Computed values

Q: What does r²SCAN+rVV10 give for Al(001) in contact with Mg-ended KMgF3(001) (cubic perovskite structure) (remark: this method failed a lab check: a work of adhesion's change between two substrates)?
A: The interfacial work of separation is 0.350 J/m^2, the work of adhesion (capped at twice the metal surface energy) is 0.353 J/m^2 and the wetting angle is 135 °.